Calculated properties

Crystal	System	Functional	Remark	Result
amorphous SiO2 with 4.1×10¹⁴ OH/cm²	reaction O-H* + Hf(NEtMe)4 → O-Hf(NEtMe)3* + HNEtMe (Hf(NEtMe)4 = tetrakis(ethylmethylamido)hafnium) at a full inhibitor layer of acetic acid (bound by AcOH + OH* → C2H3O2* + H2O; 3.4 per nm²), less one molecule per cell,, 1.45 nm² supercell, gas pressure 10 Pa	transition-state theory on HSE06-D3(BJ)//r2SCAN+rVV10	not checked against measurements; from a constrained structure, not a true saddle; one patch of a glass that a learned potential made; the separated products may be too high; the slab has a lower form; with estimated vibrations	log10(r_net / s⁻¹) per site at 150 °C, competing reactions neglected 0.0; log10(r_net / s⁻¹) per site at 250 °C, competing reactions neglected -1.5; log10(r_net / s⁻¹) per site at 350 °C, competing reactions neglected -2.5
amorphous mixed oxide of indium, gallium and zinc in the atomic proportions 5:1:6	Zn atom (bonded to 4 O; 3.50 Å from the defect) at an O vacancy (charge 0; the missing O was bonded to 2 In and 2 Zn; nearest metals Zn at 2.1 Å, In at 2.3 Å, Zn at 2.3 Å, In at 2.5 Å and Zn at 2.9 Å)	r²SCAN	such values missed their lab check; a learned potential made the glass; it may ionize in a larger cell	⁶⁷Zn quadrupolar coupling constant C_Q 23.7 MHz; EFG asymmetry parameter η 0.63
a shorted capacitor of wurtzite GaN (0001) between O-ended IrO2(101) electrodes	8 cation planes thick, rutile IrO2 strained to fit the film, single domain	HSE06 band edges on the r2SCAN+rVV10 line-up	this method missed its lab check; the electrode is strained by up to 5.6%; an interface reacted; in GaN, electron barriers came out too high and hole barriers too low	EC − EF at the interface that the polarisation points away from 1.19 eV; electron Schottky barrier height with polarization pointing toward the interface 1.83 eV; p-type Schottky barrier with polarisation pointing away from the interface 2.07 eV; p-type SBH (polarization into the interface) 1.43 eV
H atom transfer from adsorbed SiHF3 to the Si-terminated Mo3Si(110) surface, leaving SiF3*	-	harmonic transition-state theory on optB88-vdW//rev-vdW-DF2	the same calculation in rev-vdW-DF2 missed its lab check on barriers	log10 of the forward rate constant in s⁻¹ at 200 °C 13.0; log10 of the forward rate constant in s⁻¹ at 300 °C 13.1; log10 of the forward rate constant in s⁻¹ at 400 °C 13.1; log₁₀(k_−1/s⁻¹), reverse step, per site with θ = 1 for each reacting adsorbate, T = 300 °C 12.4; log10 of the probability of reaction per surface impingement from the gas at 300 °C 0.0
isolated neutral N–Ga diatomic system	interaction energy as a fraction of the bare internuclear repulsion, lowest state identified	scalar-relativistic r2SCAN	not checked against measurements	screening function at r = 0.9 Å 0.0141; screening function at r = 1 Å 0.00929; screening function at r = 1.1 Å 0.00579; screening function at r = 1.2 Å 0.00331; screening function at r = 1.3 Å 0.00162; screening function at r = 1.4 Å 0.000530
NMe3 adsorbed on Ru(0001), with a full layer of H in fcc hollows	non-dissociative adsorption, θ = 0.99 nm⁻²	r2SCAN+rVV10	-	surface deformation energy 0.04 eV; ΔE_def of the adsorbate 0.01 eV; interaction term of the adsorption energy, with adsorbate and surface in their deformed geometries -0.75 eV; dispersion component of the adsorption energy from the nonlocal correlation functional -0.42 eV
elementary step SiHCl3* → SiCl3* + H* on the Ru/Si-terminated (110) surface of RuSi in the CsCl structure type	-	RPBE//rev-vdW-DF2	not checked against measurements	surface reaction energy ΔE, each adsorbate in its own cell -1.13 eV
unsupported 4-cation-layer Hf0.5Zr0.5O2 (110) slab cleaved from the centrosymmetric orthorhombic Pbcn phase	pristine surface, alternating planes of hafnium and zirconium, indexed using lattice parameters 5.0, 5.7 and 5.2 Å	HSE06 on r2SCAN+rVV10 geometries	this method missed its lab check; the k-mesh can miss a band edge	IP (bulk VBM, average of both sides) 7.62 eV
cubic zinc-blende AlN with 41.7% of the cations substituted by Y	no applied stress, one SQS realization with cell contents Al28Y20N48	r²SCAN	not checked against measurements	relative energy (wurtzite phase = 0) 100.6 meV per formula unit
polar orthorhombic (Pca21) Hf0.5Zr0.5O2 with La on 6.25% of the cation sites and compensating vacancies on 1.56% of the O sites	clamped to the polar phase's (001) plane at -3% biaxial strain, in its own lowest orientation, one quasi-random Hf15Zr15La2O63 cell	HSE06 on r2SCAN+rVV10 geometries	not checked against measurements	energy referenced to the polar Pca21 film -59.7 meV per formula unit
gas-phase dissociation ZrH(NHMe)3 → ZrH(NHMe)2 + NHMe	-	PBE0-D3(BJ)//ωB97X-D3(BJ)	not checked against measurements	BDE at 0 K 3.95 eV
a-In-Zn-O (cation ratio In:Zn = 1:2)	Zn atom (bonded to 4 O at 1.92 to 2.09 Å), defect-free quenched configuration #2	LAK on r2SCAN geometries	such values missed their lab check; a learned potential made the glass	⁶⁷Zn quadrupolar coupling constant C_Q 21.3 MHz
Pca2₁ ZrO2 with 3.12% Mn on cation sites, compensated by vacancies on 1.56% of O sites	zero stress, single Zr31MnO63 SQS, single domain, axis 1 ∥ long axis, axis 3 ∥ P (fluorite reference)	r²SCAN	not checked against measurements	stiffness matrix element C11 339 GPa; stiffness matrix element C22 371 GPa; stiffness matrix element C33 373 GPa; stiffness matrix element C23 124 GPa; stiffness matrix element C13 102 GPa; stiffness matrix element C12 130 GPa
gaseous ReOF2	name: difluorooxorhenium	ωB97M-V//ωB97X-D3(BJ)	a ground state's spin is unsure	ΔE_relax (cation, neutral geometry → cation geometry) -0.09 eV
the gas-phase dissociation Al(acac)2 → Al(acac) + acac	acac: acetylacetonato	B2GP-PLYP-D3(BJ)//ωB97X-D3(BJ)	not checked against measurements	BDE at 0 K 4.80 eV
alpha-Al2O3	Se atom occupying an O lattice site, μ_tot(q = +5) = 1 μB, μ_tot(q = +4) = 0 μB	HSE06	it has rearranged away from the named sites; an unsure charge correction; such barriers missed their lab check, and real ones can be far lower	classical hole trapping barrier from configuration-coordinate potential energy curves, defect charge +4 before capture 0.01 eV; Marcus activation energy for hole capture by the defect in charge state +4 0.01 eV